## orthorhombic Au2In2Sn [No. 63]
r2SCAN results
width of the photon-energy range with hyperbolic dispersion: 0.00 eV
average interband contribution to Im(ε) in the 800–2500 nm range: 44

## tetragonal Ag5ZnSb [No. 123]
r2SCAN results
width of the photon-energy range with hyperbolic dispersion: 0.00 eV
average interband contribution to Im(ε) in the 800–2500 nm range: 39

## tetragonal Y2Pt3CuGa4 [No. 115]
r2SCAN results
width of the photon-energy range with hyperbolic dispersion: 0.00 eV
average interband contribution to Im(ε) in the 800–2500 nm range: 46

## YCu2 [P6/mmm]
r2SCAN results
width of the photon-energy range with hyperbolic dispersion: 0.00 eV
average interband contribution to Im(ε) in the 800–2500 nm range: 44

## orthorhombic Hf2AgC [No. 63]
r2SCAN results
width of the photon-energy range with hyperbolic dispersion: 0.00 eV
average interband contribution to Im(ε) in the 800–2500 nm range: 31

## orthorhombic CaPdGa4 [No. 63]
r2SCAN results
width of the photon-energy range with hyperbolic dispersion: 0.00 eV
average interband contribution to Im(ε) in the 800–2500 nm range: 50

## tetragonal Pd5Ag4Au [No. 123]
r2SCAN results
width of the photon-energy range with hyperbolic dispersion: 0.00 eV
average interband contribution to Im(ε) in the 800–2500 nm range: 15

## orthorhombic Ag3Te2 [No. 72]
r2SCAN results
width of the photon-energy range with hyperbolic dispersion: 0.62 eV
average interband contribution to Im(ε) in the 800–2500 nm range: 13

## tetragonal Ti2Rh9Sn [No. 123]
r2SCAN results
width of the photon-energy range with hyperbolic dispersion: 0.00 eV
average interband contribution to Im(ε) in the 800–2500 nm range: 59

## Ti6Nb2Al [C2/m]
r2SCAN results
width of the photon-energy range with hyperbolic dispersion: 0.00 eV
average interband contribution to Im(ε) in the 800–2500 nm range: 55

## orthorhombic CaCuSn2 [No. 71]
r2SCAN results
width of the photon-energy range with hyperbolic dispersion: 0.00 eV
average interband contribution to Im(ε) in the 800–2500 nm range: 39

## monoclinic CaRhSi [No. 14]
r2SCAN results
width of the photon-energy range with hyperbolic dispersion: 0.00 eV
average interband contribution to Im(ε) in the 800–2500 nm range: 32

## tetragonal LaMnC [No. 129]
r2SCAN+rVV10 results
width of the photon-energy range with hyperbolic dispersion: 0.00 eV
average interband contribution to Im(ε) in the 800–2500 nm range: 30

## monoclinic IrPd2Bi4 [No. 12]
r2SCAN results
width of the photon-energy range with hyperbolic dispersion: 0.00 eV
average interband contribution to Im(ε) in the 800–2500 nm range: 52

## rhombohedral Hf2V3Rh [No. 166]
r2SCAN results
width of the photon-energy range with hyperbolic dispersion: 0.00 eV
average interband contribution to Im(ε) in the 800–2500 nm range: 60

## tetragonal Ba5Cu2In [No. 140]
r2SCAN results
width of the photon-energy range with hyperbolic dispersion: 0.00 eV
average interband contribution to Im(ε) in the 800–2500 nm range: 31

## Sr3YPd8 [R3m]
r2SCAN results
width of the photon-energy range with hyperbolic dispersion: 0.00 eV
average interband contribution to Im(ε) in the 800–2500 nm range: 28

## Cu3Ga4 [C2/m]
r2SCAN results
width of the photon-energy range with hyperbolic dispersion: 0.00 eV
average interband contribution to Im(ε) in the 800–2500 nm range: 46

## hexagonal ZnBi [No. 194]
r2SCAN+rVV10 results
width of the photon-energy range with hyperbolic dispersion: 0.00 eV
average interband contribution to Im(ε) in the 800–2500 nm range: 29

## LaMg2Al10 [Fmmm]
r2SCAN results
width of the photon-energy range with hyperbolic dispersion: 0.00 eV
average interband contribution to Im(ε) in the 800–2500 nm range: 92

## CaY3Mg8 [P3m1]
r2SCAN results
width of the photon-energy range with hyperbolic dispersion: 0.00 eV
average interband contribution to Im(ε) in the 800–2500 nm range: 45

## tetragonal Ca2CuAu3Al4 [No. 115]
r2SCAN results
width of the photon-energy range with hyperbolic dispersion: 0.00 eV
average interband contribution to Im(ε) in the 800–2500 nm range: 47

## rhombohedral Sc4CuAu3 [No. 166]
r2SCAN results
width of the photon-energy range with hyperbolic dispersion: 0.00 eV
average interband contribution to Im(ε) in the 800–2500 nm range: 22

## trigonal Mg2Ir3Sn [No. 164]
r2SCAN results
width of the photon-energy range with hyperbolic dispersion: 0.00 eV
average interband contribution to Im(ε) in the 800–2500 nm range: 17

## Ta5B6 [Cmmm]
r2SCAN results
width of the photon-energy range with hyperbolic dispersion: 0.00 eV
average interband contribution to Im(ε) in the 800–2500 nm range: 39

## hexagonal Zr5CP3 [No. 193]
r2SCAN results
width of the photon-energy range with hyperbolic dispersion: 0.00 eV
average interband contribution to Im(ε) in the 800–2500 nm range: 38

## monoclinic Cu2Au3Al2 [No. 12]
r2SCAN results
width of the photon-energy range with hyperbolic dispersion: 0.00 eV
average interband contribution to Im(ε) in the 800–2500 nm range: 38

## monoclinic PtCu4Si [No. 12]
r2SCAN results
width of the photon-energy range with hyperbolic dispersion: 0.00 eV
average interband contribution to Im(ε) in the 800–2500 nm range: 38

## SrIrPtGe2 [P4/nmm]
r2SCAN results
width of the photon-energy range with hyperbolic dispersion: 0.00 eV
average interband contribution to Im(ε) in the 800–2500 nm range: 32

## tetragonal PdZn3 [No. 139]
r2SCAN results
width of the photon-energy range with hyperbolic dispersion: 0.00 eV
average interband contribution to Im(ε) in the 800–2500 nm range: 17

## Ca2Pt4Sn3Bi [P-4m2]
r2SCAN results
width of the photon-energy range with hyperbolic dispersion: 0.00 eV
average interband contribution to Im(ε) in the 800–2500 nm range: 40

## rhombohedral LaPd2Cu [No. 166]
r2SCAN results
width of the photon-energy range with hyperbolic dispersion: 0.00 eV
average interband contribution to Im(ε) in the 800–2500 nm range: 28